Calculated properties

## BaPbCdO2Cl2 (Cm), on the lattice of SrPbCdO2Cl2
r²SCAN results
remark: doubtful: two programs disagree under PBEsol
mean distance from the Ba site to its 3 nearest neighbours: 2.556 Å